Computed values

amorphous phase of Zn<sub>2</sub>SiO<sub>4</sub>, reaction Si-O + HCl → Si-Cl + H-O of one molecule with one Si-O bond, unperturbed glass, typical 1.63 Å Si–O bond, attacked Si bonded to 4 O, the O that leaves bonded to 1 Si and 2 Zn at 122° and 129° to the bond
functional: r²SCAN+rVV10
remark: a learned potential made the glass
Bader effective charge of the Si being attacked: 3.22 e
Bader effective charge of the departing O atom: -1.48 e

amorphous SiOₓ with x = 1.75 (modelled as Si40O70), reaction Si-Si + HBr → Si-Br + H-Si of one molecule with one Si-Si bond, at one 2.3 Å bond picked for a low product, with the attacked Si bonded to 3 O and 1 Si, and the leaving Si to 3 O and 1 Si at angles of 110°, 110° and 111° to the bond, before the molecule comes
functional: r²SCAN+rVV10
remark: the glass is a bond-switching model
Bader effective charge of the Si being attacked: 2.63 e
Bader effective charge of the departing Si atom: 2.29 e

H-free a-SiO_xC_y with 9 at.% C (cell composition Si<sub>42</sub>C<sub>10</sub>O<sub>64</sub>), reaction Si-C + H2S → Si-SH + H-C of one molecule with one Si-C bond, at one 1.89 Å bond picked as typical, with the attacked Si bonded to 2 O and 2 C, and the leaving C to 4 Si at angles of 82°, 112° and 120° to the bond, before the molecule comes
functional: r²SCAN+rVV10
remark: the glass is a bond-switching model
Bader effective charge of the Si being attacked: 3.03 e
Bader effective charge of the departing C atom: -2.74 e

amorphous SiO<sub>2</sub> (densified), reaction Si-O + H2 → Si-H + H-O of one molecule with one Si-O bond, at one typical 1.62 Å bond of the attacked SiO4 unit, leaving O shared by 2 Si with a bond angle of 137°, molecule adjacent prior to reaction
functional: r²SCAN+rVV10
remark: the glass is a bond-switching model
Bader effective charge of the Si being attacked: 3.27 e
Bader effective charge of the departing O atom: -1.63 e
net Bader charge on the reacting molecule's attacking H: 0.03 e
Bader charge on the transferred H atom: -0.02 e